First-principles data

We ran r2SCAN on monoclinic Ti$_3$CaSr$_2$O$_9$ (Pm) and found that its energy above hull is 11 meV/atom, its cohesive energy is 6.46 eV/atom and its density is 4.75 g/cm³.